{"compound": "C18H18N4O4", "space_group": "P-1", "method": "r²SCAN with spin–orbit coupling", "Eg (r2SCAN+SOC) [eV]": 2.43}
{"compound": "Cs4SrCa3Br12", "space_group": "Im-3m", "method": "r²SCAN with spin–orbit coupling", "Eg (r2SCAN+SOC) [eV]": 5.09}